Crystal	Case	Method	Result
Al(CH3CH(CH2)CH3)2(dmap) adsorbed on Al/Cu-terminated θ-CuAl2(101)	dmap: 1-dimethylamino-2-propoxide	rev-vdW-DF2	zero-point energy change on adsorption 0.03 eV; net Bader charge on the adsorbate -0.25 e; work function change on adsorption (one adsorbate per 1.88 nm²) -1.16 eV; highest harmonic wavenumber of the adsorbate 3047 cm-1
adsorbed Al(C₂H₅)F₂ on Al/Ru-terminated RuAl(110)	-	rev-vdW-DF2	zero-point energy change on adsorption -0.01 eV; net Bader charge on the adsorbate 0.02 e; work function change on adsorption (one adsorbate per 1.01 nm²) 0.18 eV; highest harmonic wavenumber of the adsorbate 3006 cm-1
Al(MeCp)Cl2 adsorbed on Al-terminated D023-ZrAl3(110)	-	rev-vdW-DF2	zero-point energy change on adsorption -0.02 eV; net Bader charge on the adsorbate -1.33 e; work function change on adsorption (one adsorbate per 1.47 nm²) -0.17 eV; highest harmonic wavenumber of the adsorbate 3126 cm-1